Simulation summary

According to PBEsol, polar orthorhombic (Pca21) HfO2 with Mg on 3.12% of the cation sites and W on 3.12% of the cation sites (unstressed, disorder represented by a single Hf30MgWO64 quasirandom cell) (remark: not checked against measurements) has an ε∞ (mean) of 5.19.
According to r²SCAN, monoclinic (P21/c) Hf0.5Zr0.5O2 with Ca on 3.12% of the cation sites and W on 3.12% of the cation sites (stress-free, one quasi-random Hf15Zr15CaWO64 cell) (remark: not checked against measurements) has an ε∞ (mean) of 4.74.
At the LDA level, the tetragonal polymorph of HfO2 (P42/nmc) with 6.25% of its cation sites taken by Sc and 6.25% by P (unstressed, disorder represented by a single Hf28Sc2P2O64 quasirandom cell) (remark: not checked against measurements; the tetragonal cell is distorted, and is tetragonal only on average; the cell is held, and may deform if free) shows an ε∞ (mean) of 5.02.
At the r²SCAN level, the tetragonal polymorph of ZrO2 (P42/nmc) with 12.5% of its cation sites taken by La and 6.25% by Mo (unstressed, disorder represented by a single Zr26La4Mo2O64 quasirandom cell) (remark: not checked against measurements; the tetragonal cell is distorted, and is tetragonal only on average) shows an ε∞ (mean) of 5.03.